DFT results

Q: What does HSE12s give for magnesium scandium carbide (MgSc₂C) in R3̄m (lattice parameters set to MgSc₂O values)?
A: The density of electronic states g(E) within roughly 0.2 eV on either side of the Fermi level is 0.472 states/eV per atom and the avg. Fermi velocity vF is 2.879 10⁵ m/s.

Q: What does DFT (PBEsol) give for Sc₅Co₄Ni intermetallic in P4/mmm (+0.8% [100] uniaxial strain)?
A: The density of electronic states g(E) within roughly 0.2 eV on either side of the Fermi level is 0.563 states/eV per atom, the spin polarisation near the Fermi level is 14.56 %, the maximum site-projected spin moment is 0.316 μ_B, the strain energy is 0.167 meV per atom and the uniaxial normal stress (compression negative) is 0.946 GPa.